Calculations on Fe2NiAlC in P4/mmm with hybrid DFT (HSE06) (remark: doubtful) yield a volume per atom of 11.1 Å³ per atom.